Simulation summary

r2SCAN run on wurtzite GaN with 50% Sc on the cation sublattice, (0001) film at -3% biaxial strain, one quasi-random Ga24Sc24N48 cell (remark: the same calculation in r2SCAN+rVV10 missed its lab check) finished: in-plane optical dielectric constant (perpendicular to c) = 5.79, extraordinary component of the high-frequency dielectric tensor, E ∥ c = 5.99